formula	space group	case	method	E(ε) − E(0) [meV per atom]	⟨σ_∥⟩ (tension positive) [GPa]
WMo3N2	Imm2	-1.5% biaxial strain in the (001) plane	PET-OMat-S (machine-learned potential)	10.67	-9.430